Simulation summary

MoReS3Se (Cm), neutral Mo antisite on the Re site (next to 6 S), vs. pure elements, 24 atoms/cell by OFR2 (remark: doubtful: it includes the strain energy of another functional's geometry) → ΔEf -1.83 eV
La8Ir5Ni (I-4), neutral Ir monovacancy (site 1 of 2), vs. pure elements, 28 atoms/cell by r2SCAN+rVV10 (remark: doubtful: it includes the strain energy of another functional's geometry) → ΔEf 1.11 eV
SrPtGa6 (P4/mmm), neutral Ga vacancy (9-fold site), 32-atom cell, from the pure elements by LDA (remark: doubtful: it includes the strain energy of another functional's geometry) → ΔEf 1.59 eV
Ti3WCo2 (P4/mmm), neutral Co monovacancy, vs. pure elements, 24 atoms/cell by MS1 (remark: doubtful: it includes the strain energy of another functional's geometry) → ΔEf 1.90 eV
SnGe2C (P-6m2), neutral Ge-on-Sn antisite, 32-atom cell, from the pure elements by rVV10 (remark: doubtful: it includes the strain energy of another functional's geometry) → ΔEf 0.14 eV
Ba6SSe3Te2 (C2/m), neutral Ba monovacancy (next to 2 S, 3 Se and 1 Te), vs. pure elements, 36 atoms/cell by HSE (remark: doubtful: it includes the strain energy of another functional's geometry) → ΔEf 7.37 eV
Y3MnAl3Ge2 (P-62m), neutral Y monovacancy, vs. pure elements, 27 atoms/cell by HSE (remark: not the ground state; doubtful: it includes the strain energy of another functional's geometry) → ΔEf 2.93 eV
Nb5Cr4Al (P4/mmm), neutral Al antisite on the Nb site (8-fold site), vs. pure elements, 40 atoms/cell by MACE-MPA-0 (machine-learned potential) → ΔEf -0.37 eV
MnPdCu4 (F-43m), neutral Mn antisite on the Pd site, vs. pure elements, 24 atoms/cell by LDA (remark: doubtful: it includes the strain energy of another functional's geometry) → ΔEf 1.69 eV
LaInF6 (Fm-3m), neutral H in an interstitial position, vs. pure elements, 32 atoms/cell by GGA-PBEsol → ΔEf 2.28 eV
Cs2K2HgAs2 (R-3m), neutral K vacancy, 28-atom cell, from the pure elements by SevenNet-l3i5 (machine-learned potential) → ΔEf 1.05 eV
LaCrP2O8 (P-3), neutral H in an interstitial position, vs. pure elements, 36 atoms/cell by r2SCAN+rVV10 (remark: doubtful: it includes the strain energy of another functional's geometry) → ΔEf 1.81 eV
Cd4Hg2Se5Te (Cm), neutral Hg vacancy (next to 3 Se and 1 Te), 36-atom cell, from the pure elements by HSE (remark: doubtful: it includes the strain energy of another functional's geometry) → ΔEf 2.95 eV
Ba3ScBi2O9 (P-3m1), neutral Bi monovacancy, vs. pure elements, 30 atoms/cell by r2SCAN+rVV10 (remark: doubtful: it includes the strain energy of another functional's geometry) → ΔEf 8.95 eV
MgLaSn (P6_3/mmc), neutral Mg antisite on the Sn site, vs. pure elements, 36 atoms/cell by PET-OMAD-S (machine-learned potential) (remark: doubtful: it relaxed to a cell whose proportions differ from the given one's by over 8%) → ΔEf 1.35 eV
Zr3Ti3NiSb2 (P31m), neutral Sb antisite on the Ti site, vs. pure elements, 27 atoms/cell by r²SCAN → ΔEf 0.29 eV